DFT results

tetragonal MgSn₃ [I4/mmm, No. 139] by DFT (r2SCAN) => reflectance (450 nm) 85 %, reflectance (550 nm) 85 %, reflectance (633 nm) 84 %, reflectance (650 nm) 84 %
orthorhombic LaTa₄N₆ [Cmcm, No. 63] by DFT (r2SCAN) => reflectance (450 nm) 35 %, reflectance (550 nm) 54 %, reflectance (633 nm) 60 %, reflectance (650 nm) 61 %
tetragonal Sc₃MgAl₂ [P4/mmm, No. 123] by DFT (r2SCAN) => reflectance (450 nm) 55 %, reflectance (550 nm) 62 %, reflectance (633 nm) 60 %, reflectance (650 nm) 60 %
orthorhombic Zr₆NbIr₅ [Cmmm, No. 65] by DFT (r2SCAN) => reflectance (450 nm) 54 %, reflectance (550 nm) 58 %, reflectance (633 nm) 60 %, reflectance (650 nm) 61 %